Simulation summary

| Crystal | Symmetry | Case | Method | Result | observed |
|---|---|---|---|---|---|
| BiSb | Fm-3m | - | r²SCAN+rVV10 | atomic volume 31.6 Å³/atom | - |
| ScZr<sub>4</sub>Os<sub>5</sub> (11-20) | R-3m | - | r²SCAN | electron work function 4.34 eV | - |
| Pt<sub>2</sub>ThSe<sub>4</sub> | I4<sub>1</sub>/a | gap: HSE06, wavelength: 248, period: 100, width: 30, height: 150 | r²SCAN+D4 with the gap of HSE06, with independent particles | n<sub>film</sub>(248 nm) 2.88; imaginary refractive index k of the film at 248 nm 1.70 | - |
| W<sub>4</sub>SiO<sub>12</sub> | C2/c | temperature: 300 | r²SCAN+U | four-phonon scattering fraction for heat-carrying modes at 300 K from the Boltzmann transport equation with r2SCAN+U 37.3 %; MFP above which phonons contribute half of κ<sub>L</sub> at 300 K from the Boltzmann transport equation with r²SCAN+U 1.7 nm | - |
| FeTiO3 | Pna21 | - | r²SCAN+U | maximum on-site magnetic moment 3.40 μ_B; saturation magnetic polarisation J<sub>s</sub> 0.00 T; energy of the lowest non-ferromagnetic order relative to the ferromagnetic state -18.8 meV per magnetic atom | FeTiO3 (ilmenite, R-3): ordered moment = 4 μB (for Fe) |
| Sm7ScMo6O30 | R-3 | temperature: 300 | r²SCAN+U | largest eigenvalue of κ<sub>lat</sub> (r2SCAN+U, phonon BTE, T = 300 K) 1.62 W/(m K); κ<sub>l</sub>,avg (300 K, isotopically pure, BTE, r²SCAN+U) 1.52 W/(m K); four-phonon scattering fraction for heat-carrying modes at 300 K from the Boltzmann transport equation with r2SCAN+U 20.1 %; MFP above which phonons contribute half of κ<sub>L</sub> at 300 K from the Boltzmann transport equation with r²SCAN+U 9.7 nm; κ<sub>ph</sub>,a (300 K, r2SCAN+U BTE) 1.47 W/(m K); lattice thermal conductivity along the b axis at 300 K (BTE, r2SCAN+U) 1.47 W/(m K) | - |
| LiMg<sub>2</sub>SbP | Cmcm | - | r²SCAN, for the best-conducting or the mean polarisation | photon energy at which the imaginary part of the interband dielectric function reaches 1 (highest-conductivity polarization or polarization average) 2.33 eV; lowest plasmon resonance energy (max-conductivity or avg. polarization) 2.22 eV | - |
| Cu12FeAl3S16 | I-43m | - | r²SCAN | crystallographic density D<sub>x</sub> 4.12 g/cm^3; decomposition energy ΔE<sub>d</sub> (compound minus competing phases) 8 meV per atom; cohesive energy per atom 4.00 eV atom⁻¹; electronic density of states at the Fermi level N(E<sub>F</sub>) 0.55 per eV per atom | - |